{"formula": "amorphous In-Ga oxide (In:Ga = 2:1)", "case": "O atom (bonded to 1 In and 2 Ga at 1.87 to 2.24 Å), defect-free, quenched sample 1", "xc": "r²SCAN with semicore states", "remark": "such values missed their lab check; a learned potential made the glass", "¹⁷O quadrupole coupling C_Q (eQV_zz/h) [MHz]": 2.58}
{"formula": "InGaZnO4 in a low-density amorphous state at 5.53 g/cm³", "case": "O atom (bonded to 1 Ga and 2 Zn; 3.81 Å from the defect) at interstitial H (charge +1; as a hydroxyl; nearest metals Ga at 2.5 Å, In at 2.7 Å, In at 2.7 Å, In at 2.8 Å and Zn at 3.1 Å)", "xc": "LAK on r²SCAN geometries", "remark": "such values missed their lab check; a learned potential made the glass", "¹⁷O quadrupole coupling C_Q (eQV_zz/h) [MHz]": 5.11}
{"formula": "non-crystalline Ga2O3", "case": "O atom (bonded to 2 Ga; 3.03 Å from the defect) at an O vacancy holding two H (charge +2; as one H on metal and a hydroxyl; the missing O was bonded to 4 Ga; nearest metals Ga at 1.8 Å, Ga at 2.1 Å, Ga at 2.2 Å, Ga at 2.4 Å and Ga at 3.3 Å)", "xc": "LAK on r²SCAN geometries", "remark": "such values missed their lab check; a learned potential made the glass", "¹⁷O quadrupole coupling C_Q (eQV_zz/h) [MHz]": -5.17}
{"formula": "amorphous In-Ga-Zn oxide (In:Ga:Zn = 2:1:2)", "case": "O atom (bonded to 1 Ga and 2 Zn at 1.81 to 1.93 Å), defect-free, quenched sample 2", "xc": "HSE06 on r²SCAN geometries", "remark": "such values missed their lab check; a learned potential made the glass", "¹⁷O quadrupole coupling C_Q (eQV_zz/h) [MHz]": 4.77}